Calculated properties

PBEsol gives TiLaP2 (space group R-3m) a heat of formation of -1.30 eV/atom. SCAN predicts that Ti2FeCo (space group P4/mmm) (remark: doubtful: it includes the strain energy of another functional's geometry) has a heat of formation of -0.42 eV/atom. r2SCAN+rVV10 gives CrLaCl2F4 (space group I4/mmm) (in the ferromagnetic phase) a heat of formation of -3.16 eV/atom. PET-OMat-S (machine-learned potential) predicts that NiAs-type platinum monobismuthide has a heat of formation of -0.26 eV/atom. MACE-MPA-0+D3(BJ) (machine-learned potential) predicts that RuSrTeO6 (space group P-31c) has a heat of formation of -1.76 eV/atom. TM predicts that Ti5S4Se6 (space group Cm) (Cm configuration, 47% heteroatomic pairs) (remark: doubtful: it includes the strain energy of another functional's geometry) has a heat of formation of -1.28 eV/atom. PET-OMat-S (machine-learned potential) gives AlNi5Nb2 (space group Pmmm) (remark: doubtful: it relaxed to a cell whose proportions differ from the given one's by over 8%) a heat of formation of -0.17 eV/atom. LDA predicts that cadmium niobate (space group C2/m) (remark: doubtful: it includes the strain energy of another functional's geometry) has a heat of formation of -2.39 eV/atom. r2SCAN+D3(BJ) predicts that SnSSe (space group P2) has a heat of formation of -0.41 eV/atom. MACE-MPA-0 (machine-learned potential) gives NiCoFe2 (space group P-6m2) a heat of formation of 0.05 eV/atom. r2SCAN gives AgPt4Ca2Sb3 (space group P-4m2) a heat of formation of -0.72 eV/atom. SevenNet-0 (machine-learned potential) predicts that Pt10SeS7 (space group P1) has a heat of formation of -0.31 eV/atom. HSE06 gives VTiCSi (space group P-3m1) a heat of formation of -0.79 eV/atom. PET-OMat-S (machine-learned potential) gives Rh3Ca2P (space group R-3m) a heat of formation of -0.71 eV/atom. r2SCAN+D3(BJ) gives Bi8TeSe3O2 (space group Pm) a heat of formation of -0.39 eV/atom. PET-OMAD-S (machine-learned potential) gives Hg3AsI3 (space group Pm) a heat of formation of -0.29 eV/atom. As measured, SiS2 (Ibam) has a formation enthalpy of -250.6 kJ/mol (298 K). PET-MAD-S 1.6 (machine-learned potential) gives silicon(IV) sulfide (space group Pa-3) (remark: doubtful: it includes the strain energy of another functional's geometry) a heat of formation of -0.22 eV/atom. optB88-vdW predicts that GaCd2AgTe4 (space group Pm) (remark: doubtful: it includes the strain energy of another functional's geometry) has a heat of formation of -0.27 eV/atom. WC gives zinc germanium dinitride (space group R-3m) a heat of formation of 0.70 eV/atom. MS-PBEl predicts that Al4Ni2RhIr (space group R-3m) has a heat of formation of -0.85 eV/atom. PBEsol gives AlGaSc3Sb5 (space group Imm2) a heat of formation of -0.22 eV/atom. PET-OMat-S+D3(BJ) (machine-learned potential) predicts that Li2Mg2Sr3As4 (space group P-3m1) has a heat of formation of -1.02 eV/atom. r2SCAN+D3(BJ) gives a nanosheet of cadmium diiodide a heat of formation of -0.90 eV/atom. mBEEF predicts that HgMgSr2As4 (space group I-4m2) (remark: doubtful: it includes the strain energy of another functional's geometry) has a heat of formation of -0.76 eV/atom.